DFT results

the gas-phase reaction SeCl(NCO) → SeCl + NCO
functional: PBE0-D3(BJ)
d(Se-N) to the leaving ligand in the reactant: 1.815 Å
Σ(Wiberg-Mayer bond orders) to the leaving ligand: 0.89
relaxed force constant of the bond that breaks: 237 N/m
atoms-in-molecules (AIM) charge on the leaving ligand in the reactant: -0.47 e
electronic dissociation energy to frozen fragments: 265 kJ mol⁻¹

the gas-phase reaction SeMe(NHtBu) → SeMe + NHtBu
functional: PBE0-D3(BJ)
d(Se-N) to the leaving ligand in the reactant: 1.851 Å
Σ(Wiberg-Mayer bond orders) to the leaving ligand: 0.96
relaxed force constant of the bond that breaks: 269 N/m
atoms-in-molecules (AIM) charge on the leaving ligand in the reactant: -0.33 e
electronic dissociation energy to frozen fragments: 251 kJ mol⁻¹

gas-phase reaction SeH(NCO) → SeH + NCO
functional: PBE0-D3(BJ)
d(Se-N) to the leaving ligand in the reactant: 1.833 Å
Σ(Wiberg-Mayer bond orders) to the leaving ligand: 0.87
relaxed force constant of the bond that breaks: 291 N/m
atoms-in-molecules (AIM) charge on the leaving ligand in the reactant: -0.50 e
electronic dissociation energy to frozen fragments: 270 kJ mol⁻¹

gas-phase reaction Se(NEtMe)2 → Se(NEtMe) + NEtMe
functional: PBE0-D3(BJ)
d(Se-N) to the leaving ligand in the reactant: 1.835 Å
Σ(Wiberg-Mayer bond orders) to the leaving ligand: 0.92
relaxed force constant of the bond that breaks: 262 N/m
atoms-in-molecules (AIM) charge on the leaving ligand in the reactant: -0.37 e
electronic dissociation energy to frozen fragments: 190 kJ mol⁻¹